Calculated properties

When aqueous [Ti(C6H6O7)(OH)(H2O)2] (distorted octahedral, doublet, ligand bound by 1 alcohol OH and 2 carboxyl O, protonated at carboxyl O and coordinated alcohol O; ligand, in any protonation state: citrate) is calculated with ωB97M-V/SMD//B3LYP-D4 with no outer waters, the lowest Wiberg bond order from Ti to the ligand's carboxyl O is 0.41, the highest Wiberg bond order from Ti to the ligand's carboxyl O is 0.47, the Wiberg bond order from Ti to the ligand's alcohol OH is 0.24, the Wiberg bond order from Ti to hydroxide is 0.96, the lowest Wiberg bond order from Ti to water is 0.30 and the highest Wiberg bond order from Ti to water is 0.33.